Calculated properties

| compound | symmetry | theory | mean Bader basin volume (Pd) [Å³] | mean Bader basin volume (Cr) [Å³] | mean Bader basin volume (S) [Å³] |
|---|---|---|---|---|---|
| PdCr3S6 | R-3, rhombohedral | DFT-r2SCAN | 14.8 | 9.4 | 22.2 |